Calculated properties

Ga₂MgN₄Si(110) surface [#31] / DFT (r2SCAN) / ionization potential (IP): 5.16 eV
InLiO₂(0001) surface [#166] / DFT (r2SCAN) / ionization potential (IP): 4.60 eV
CoRb₅Se₄(110) surface [#36] / r²SCAN+rVV10 / ionization potential (IP): 2.95 eV
LiNSn(10-10) surface [#186] / r²SCAN+rVV10 / ionization potential (IP): 4.00 eV
Cl₅Cs₂Nd(001) surface [#62] / r²SCAN+rVV10 (remark: 4f levels left out) / ionization potential (IP): 6.75 eV
Al₃FeSb₄(114) surface [#115] / DFT (r2SCAN) / ionization potential (IP): 4.86 eV
As₂BaGe(110) surface [#122] / DFT (r2SCAN) / ionization potential (IP): 3.81 eV
GeO₈Ti₃(201) surface [#91] / DFT (r2SCAN) / ionization potential (IP): 7.44 eV
In3Al3SiS8 [P222], (110) surface / r²SCAN+rVV10 / ionization potential (IP): 4.99 eV
B₄CaO₇(010) surface [#31] / DFT (r2SCAN) / ionization potential (IP): 6.54 eV
Mo₃Na₂Te₄(100) surface [#2] / r²SCAN+rVV10 / ionization potential (IP): 3.37 eV
Al₂MgO₄(001) surface [#141] / DFT (r2SCAN) / ionization potential (IP): 5.56 eV